Within HSE06, rhombohedral Cl6CsNa2Rh [R-3] (at p = 6 GPa) is found to have a calculated minimum direct band gap of 3.768 eV.
Within LDA, K4CdBi2 [R-3m] is found to have a calculated minimum direct band gap of 0.476 eV.
tetragonal As6Ga7P [I-4m2] was studied in HSE06, where its calculated minimum direct band gap equals 1.532 eV.
triclinic AgCuIn2Se2Te2 [P1] was studied in TPSSh, where its calculated minimum direct band gap equals 0.619 eV.
Within HSE06, orthorhombic Cd3SSe4Zn2 [Imm2] is found to have a calculated minimum direct band gap of 1.830 eV.
Within HSE06, monoclinic Br4CsK2Rb [P2/m] (keeping the CsRbK2Cl4 lattice) is found to have a calculated minimum direct band gap of 5.752 eV.
cubic B3InN4 [P-43m] (+2% equibiaxial strain in (111)) was studied in HSE06, where its calculated minimum direct band gap equals 4.490 eV.
Within optB88-vdW, Mo3S2Se3Te [Cm] is found to have a calculated minimum direct band gap of 1.178 eV.